Computed values

Compound; Symmetry; Method; Remark; Result
MgZnCd4S2Se4; Cm; r²SCAN; -; "direction-averaged hole mass m_h (harmonic mean) 0.391 mₑ; mixing energy relative to MgZn5S2Se4 and MgCd5S2Se4 in the Cm structure 4.061 meV/atom"
ordered Cs3PSe2.5S0.5; Cm; r²SCAN; doubtful; direction-averaged hole mass m_h (harmonic mean) 2.061 mₑ
AsSeCl; P3m1; r²SCAN+D3(BJ); -; "direction-averaged hole mass m_h (harmonic mean) 0.854 mₑ; isotropic shear modulus μ (Hill approximation) 18.69 GPa; Hill-averaged Young's modulus 46.79 GPa; elastic modulus C11 91.89 GPa; elastic modulus C12 26.07 GPa; elastic modulus C13 12.45 GPa"
HgSiO3; R-3c; GGA-PBEsol; -; "direction-averaged hole mass m_h (harmonic mean) 2.311 mₑ; isotropic shear modulus μ (Hill approximation) 109.5 GPa; Hill-averaged Young's modulus 284.5 GPa; elastic modulus C11 438.4 GPa; elastic modulus C12 171.6 GPa; elastic modulus C13 122.4 GPa"
Al3B2As5; Imm2; GAM; -; direction-averaged hole mass m_h (harmonic mean) 0.209 mₑ
CaYPS; R3m; AM05; -; direction-averaged hole mass m_h (harmonic mean) 0.427 mₑ
CaZnSiGeN4; I-4; GGA-PBEsol; doubtful; direction-averaged hole mass m_h (harmonic mean) 1.781 mₑ
ScAsO3; R3m; SOGGA11; -; "direction-averaged hole mass m_h (harmonic mean) 4.804 mₑ; isotropic shear modulus μ (Hill approximation) 17.99 GPa; Hill-averaged Young's modulus 49.40 GPa; elastic modulus C11 143.6 GPa; elastic modulus C12 72.69 GPa; elastic modulus C13 34.10 GPa"